Computed values

corundum (aluminium oxide), Sb-on-Al substitution, charge +1, spin 1/2, about C3 symmetry by DD-PBE0 on HSE06 geometries (remark: this charge is never the stable one) -> N↑ − N↓ summed over all Al atoms 0.00 electrons, N↑ − N↓ summed over all O atoms 0.66 electrons, N↑ − N↓ summed over all Sb atoms 0.34 electrons
*RuOF4 + *Si → *RuOF3 + *SiF on Ru(0001) by rev-vdW-DF2 -> TS Ru···F distance (bond cleavage) 2.37 angstrom, length of the forming F-Si bond in the transition state 2.14 angstrom, modulus of the imaginary harmonic frequency of the transition structure on a rigid slab 239 1/cm, net Bader charge of the adsorbate at the transition state -1.21 e, zero-point energy correction to the forward activation energy -0.04 eV
free pair of neutral lithium and sodium atoms, lowest electronic state found by scalar-relativistic r²SCAN -> energy of the HOMO with the atoms 2 Å apart -3.51 eV, energy of the HOMO with the atoms 2.2 Å apart -3.42 eV, energy of the HOMO with the atoms 2.4 Å apart -3.34 eV
NiSi(111) slab with one Zr atom substituted at the Ni site 0.3 Å below its Ni/Si-terminated surface, axes b < a < c, Zr relaxes off the site by BEEF-vdW on rescaled rev-vdW-DF2 geometries (remark: the same calculation in rev-vdW-DF2 missed its lab check on pure metals; a host atom moved far off its site; reference state: metastable, as a structure with a displaced host atom lies lower) -> solute segregation energy (zero at the corresponding site 4.0 Å deep, negative where this site is more stable) -2.12 eV
a-TiO2 (4.1 OH/nm²), reaction MoCl5 → MoCl4* + Cl* at a full inhibitor layer of butylphosphonic acid (bound by BuPO3H2 + OH* → PC4H10O3* + H2O; 3.4 per nm²), 1.46 nm² cell by rev-vdW-DF2//r²SCAN+rVV10 (remark: not checked against measurements; a product has no bond to the surface, and might desorb; a surface atom is drawn up, over an unknown barrier; one patch of a glass that a learned potential made) -> ΔEr for forming the adsorbed products from the non-interacting reactants -0.82 eV
slab model of the cubic HfO2 (100) surface (Fm-3m, free-standing, 5 cation layers), bare, held to its symmetry by r²SCAN+rVV10 (remark: not checked against measurements; keeps its phase only while its symmetry is held) -> surface energy per unit area (mean of both faces) 2.2 J/m2, relative energy ΔE referenced to monoclinic P21/c bulk 898.8 meV per cation, ΔE above the lowest-energy configuration found for the same film 210 meV per cation, magnitude of the vacuum-level offset between the two faces 0.00 eV
gas-phase reaction CHCCCH → CHCCC + H by a collision-limit estimate on CCSD(T)//PBE0-D3(BJ) with Lindemann falloff (remark: not checked against measurements; a large T1 diagnostic; the program warned about an electronic state) -> log₁₀ kub (s⁻¹), upper bound at T = 300 °C and p(N2) = 100 Pa -33.1
t-ZrO2:Fe (P42/nmc) with 6.25% Fe on the cation sublattice and 1.56% charge-compensating V_O on the O sublattice, stress-free, one quasi-random Zr30Fe2O63 cell by GGA-PBEsol (remark: not checked against measurements) -> smallest pseudocubic lattice constant 5.066 angstrom, median of the three pseudocubic lattice parameters 5.068 angstrom, longest pseudocubic axis 5.166 angstrom
polar orthorhombic zirconium oxide, Re-on-Zr substitution, with the pure elements as reservoirs by HSE (remark: a hybrid suits this metal reservoir poorly; not checked against measurements) -> defect formation energy E^f for a mid-gap Fermi level 7.42 eV, favoured charge state with the Fermi energy at the middle of the band gap 1 e, defect formation energy ΔHD,q (q = +3, EF = EV) 0.73 eV, defect formation energy ΔHD,q (q = +2, EF = EV) 2.69 eV, defect formation energy ΔHD,q (q = +1, EF = EV) 4.66 eV, defect formation energy ΔHD,q (q = 0, EF = EV) 7.62 eV
dissociative ionization of gaseous MnCl(CO)3 by electron impact to give MnCl(CO)2 + CO⁺ + 2 e⁻ by B2GP-PLYP-D3(BJ)//ωB97X-D3(BJ) (remark: not checked against measurements; spin-contaminated) -> 0 K thermochemical limit for the reaction 15.82 eV
a-SiO2 (4.1 OH/nm²), reaction O-H* + Hf(MeCp)2Me(OMe) → O-Hf(MeCp)2(OMe)* + CH4 (Hf(MeCp)2Me(OMe) = methoxo(methyl)bis(methylcyclopentadienyl)hafnium) at a full inhibitor layer of butylphosphonic acid (bound by BuPO3H2 + OH* → PC4H10O3* + H2O; 3.4 per nm²), 1.45 nm² cell by ωB97M-V//r²SCAN+rVV10 (remark: not checked against measurements; from a constrained structure, not a true saddle; one patch of a glass that a learned potential made; the slab has a lower form) -> ΔETS (vs. separated reactants) 3.43 eV, activation barrier relative to the adsorbed state 4.59 eV, change in transition-state energy on inhibition, inhibited minus uninhibited, most favourable site on each surface 4.04 eV
Si(111) with one H on each top Si atom, etch step (*Si)SiH3 → *SiH + SiH2(g) (SiH2 leaving), 1.15 nm² cell by r²SCAN+rVV10 (remark: a structure isn't fully relaxed) -> ZPVE correction to the reaction energy to the isolated products -0.15 eV
a-InGaZnO4 (cooling rate 3 K/ps), Zn atom (bonded to 4 O at 1.92 to 2.09 Å), defect-free, quenched sample 4 by LAK on r²SCAN geometries (remark: such values missed their lab check; a learned potential made the glass) -> ⁶⁷Zn NMR quadrupolar coupling parameter C_Q -25.4 MHz
a-LaAlO3, reaction La-O + HF → La-F + H-O of one molecule with one La-O bond, at one 2.53 Å bond picked for a low transition state, with the attacked La bonded to 6 O, and the leaving O to 1 Al and 3 La at angles of 96°, 98° and 174° to the bond by r²SCAN+rVV10 (remark: this method missed its lab check on reaction energies; a learned potential made the glass; other bonds change too; the search is unsure in glasses with a metal; the molecule falls apart with no barrier; the attacked bond doesn't fully break) -> product-state energy with the free molecule plus empty glass as the zero of energy (negative = more stable) -2.08 eV
otherwise clean Si(111)-2x2 adatom structure, reaction H* + H* → H2(g) (recombinative desorption) at an adatom and the nearest rest atom (Si-H and Ge-H), 1.54 nm² cell by transition-state theory on rev-vdW-DF2//r²SCAN+rVV10 (remark: r2SCAN+rVV10 missed its lab check on barriers) -> log10 of the rate coefficient for crossing the barrier, in s⁻¹, at 400 °C 0.6, log10 of the rate coefficient for crossing the barrier, in s⁻¹, at 600 °C 3.6, log10 of the rate coefficient for crossing the barrier, in s⁻¹, at 800 °C 5.4, log10 of the rate coefficient for crossing the barrier, in s⁻¹, at 1000 °C 6.7
Pca2₁ HfO2 with 6.25% Gd on cation sites, compensated by vacancies on 1.56% of O sites, (111) film at +3% biaxial strain, one quasi-random Hf30Gd2O63 cell, single domain, axis 1 the long one and 3 along the polarization as counted from fluorite by r²SCAN+rVV10 (remark: not checked against measurements) -> C44 78 GPa, C55 31 GPa, C66 84 GPa